Simulation summary

compound, symmetry, case, functional, remark, result
TiN(001)/a-HfO2/TiN(001) MIM structure, -, Ti atom (bonded to 1 O at 2.05 Å and 5 N at 2.08 to 2.12 Å; bonded to the added O; 2.1 Å into the electrode from the electrode's outer plane) at O on N's site (in the electrode's outer plane) in a stack, r²SCAN ΔSCF, "atoms' shifts narrowly missed their lab check; one small model of the interface; the stack has a lower, rebuilt form", defect-induced shift in the Ti 2p binding energy of the same atom 0.13 eV
rutile TiO2, P42/mnm, "interstitial H next to interstitial H, charge +2, atom: Ti with 6 O at 1.83 to 2.15 Å, 2.4 Å from the defect", HSE06 ΔSCF on r²SCAN geometries, "such values missed their lab check, which had only other elements", change in titanium 2p binding energy from its perfect-crystal value -0.13 eV